Calculated properties

1. AgCuHgSiSe4 [I-4]: r2SCAN+rVV10 formation energy -0.3 eV/atom
2. BaAg [Pnma]: RPBE (remark: relaxed again to a volume 9% larger than its try's) adsorption energy of H by RPBE -0.307 eV, adsorption energy of CO by RPBE -0.71 eV, adsorption energy of H less that of CO by RPBE 0.41 eV